Calculated properties

HSE06 run on monoclinic HfO2 (P21/c), Ca migration by the interstitial mechanism, path: the lowest for long-range travel within one plane, charge +2 (remark: a rival form or path lies close; not checked against measurements) finished: lowest principal component of the activation elastic dipole tensor, transition state minus the orientation average of the ground state (positive if the crystal expands) = 4.2 eV, ΔP_2 (ΔP_1 ≤ ΔP_2 ≤ ΔP_3), principal values of the saddle-point elastic dipole minus the orientation-averaged ground-state dipole, positive = expansive = 12.3 eV, max. principal value of the migration dipole tensor, transition state minus orientational average of the ground state (> 0 for expansion) = 14.5 eV
r2SCAN run on bcc Mo, fluorine hopping between interstitial positions, path: the lowest for long-range travel (remark: the same calculation in PBEsol missed its lab check) finished: lowest principal component of the activation elastic dipole tensor, transition state minus the orientation average of the ground state (positive if the crystal expands) = -6.7 eV, ΔP_2 (ΔP_1 ≤ ΔP_2 ≤ ΔP_3), principal values of the saddle-point elastic dipole minus the orientation-averaged ground-state dipole, positive = expansive = 0.5 eV, max. principal value of the migration dipole tensor, transition state minus orientational average of the ground state (> 0 for expansion) = 6.6 eV